{"formula": "orthorhombic TlGaSeTe", "sg": "#69", "case": "ε_[100] = -0.8%, uniaxial", "xc": "HSE06@PBE", "theoretical minimum direct band gap [eV]": 0.625}